Calculated properties

Crystal; Space group; Case; Theory; Remark; Result
EuCa2Ga4; Immm; -; DFT (PBEsol); -; "density 5.187 g/cm³; mean distance to the nearest neighbour 2.805 Å; lattice constant a 3.890 Å; lattice constant b 4.365 Å; lattice constant c 19.27 Å; mean distance from the Eu site to its 12 nearest neighbours 3.230 Å"
Cu4RbFr3; Pmmm; -; r2SCAN meta-GGA; -; "density 5.229 g/cm³; mean distance to the nearest neighbour 3.691 Å; lattice constant a 4.306 Å; lattice constant b 6.105 Å; lattice constant c 12.19 Å; mean distance from the Cu site to its first shell of neighbours 3.891 Å"
Cd4KRbCs2Sb4; C2/m; at 6 GPa; r2SCAN meta-GGA; doubtful: the cell's symmetry or starting geometry may have kept it from a lower structure; "density 6.241 g/cm³; mean distance to the nearest neighbour 3.066 Å; shortest distance from Cs to its first shell of neighbours 3.687 Å; longest distance from Cs to its first shell of neighbours 3.907 Å; change in volume -23.46 %"
Hf2Se3; C2/m; -; r2SCAN meta-GGA; -; "density 8.753 g/cm³; mean distance to the nearest neighbour 2.631 Å; lattice constant a 6.463 Å; lattice constant b 11.18 Å; lattice constant c 6.599 Å; β of the conventional cell 109.0 °"
Al2PtRh2IrMn2; P-4m2; -; r2SCAN meta-GGA; -; "density 11.36 g/cm³; mean distance to the nearest neighbour 2.608 Å; lattice constant a 4.277 Å; lattice constant c 6.049 Å; mean distance from the Rh site to its 8 nearest neighbours 2.619 Å"
Ge5Sn; Cmmm; -; DFT (PBEsol); -; "density 6.733 g/cm³; mean distance to the nearest neighbour 2.908 Å; lattice constant a 4.423 Å; lattice constant b 11.92 Å; lattice constant c 4.510 Å; mean distance from the Ge site to its 12 nearest neighbours 3.038 Å"
MgTa4C2As; P-6m2; -; r2SCAN meta-GGA; -; "density 11.72 g/cm³; mean distance to the nearest neighbour 2.357 Å; lattice constant a 3.230 Å; lattice constant c 13.29 Å; mean distance from the Mg site to its 12 nearest neighbours 3.164 Å"
ZnCa2BaSi2O8; P-3m1; -; r2SCAN meta-GGA; -; "density 4.420 g/cm³; mean distance to the nearest neighbour 1.824 Å; lattice constant a 5.461 Å; lattice constant c 6.794 Å; mean distance from the Zn site to its 6 nearest neighbours 2.065 Å"
Pb2SnS3; P-3m1; -; r2SCAN meta-GGA; -; "density 6.707 g/cm³; mean distance to the nearest neighbour 2.950 Å; lattice constant a 4.188 Å; lattice constant c 10.26 Å; mean distance from the S site to its 6 nearest neighbours 2.962 Å"
lithium bismuthate; R3c; -; DFT (PBEsol); -; "density 7.532 g/cm³; mean distance to the nearest neighbour 2.027 Å; lattice constant a 5.323 Å; lattice constant c 14.23 Å; mean distance from the Bi site to its 6 nearest neighbours 2.126 Å"
Ca2KCsAs2; P4mm; -; HSE06 hybrid DFT; -; "density 3.121 g/cm³; mean distance to the nearest neighbour 3.165 Å; lattice constant a 5.163 Å; lattice constant c 8.025 Å; mean distance from the As site to its 4 nearest neighbours 2.973 Å"
LaHg2NaP2; P-3m1; -; r2SCAN meta-GGA; -; "density 7.295 g/cm³; mean distance to the nearest neighbour 2.831 Å; lattice constant a 4.532 Å; lattice constant c 7.998 Å; mean distance from the Hg site to its 7 nearest neighbours 2.989 Å"